Calculated properties

ωB97X-D3(BJ) gives the pre-reactive complex for gas-phase ligand exchange between SiCl(CH3)3 and AlH3 to form SiHCl(CH3)2 and AlH2(CH3) (multiplicity: singlet) an entropy at 298 K and 1 bar relative to the separated reactants of -124.8 J/(mol K), a Cl-Al distance (additional bond between the two reactants) of 2.48 Å, a Cl-Al Mayer bond order (additional bond between the two reactants) of 0.39 and a total Hirshfeld charge on the first reactant's atoms of 0.27 e.